According to r2SCAN+rVV10 with HSE06 band edges, the Mn3Ga (001)/manganese titanate (01-12) interface (remark: this method failed a lab check: a barrier's change between two metals on one substrate) has an electron barrier of 1.15 eV and a hole barrier of 2.21 eV.

According to r2SCAN, pentatitanium trisilicide on top of c-BN (001) has an interface energy of 3.64 J/m².

According to r2SCAN+rVV10 with HSE06 band edges, the germanium (110)/rubidium auride oxide (110) interface has a valence offset (film less substrate) of 0.77 eV and a conduction offset (film less substrate) of 0.47 eV.

At the r2SCAN+rVV10 level, CuPd (110) deposited on yttrium orthovanadate (100) (zircon structure) (remark: this method failed a lab check: a work of adhesion's change between two substrates) shows a work of separation of 0.90 J/m², a work of adhesion (at most twice the metal's surface energy) of 0.90 J/m² and a contact angle of 123 degrees.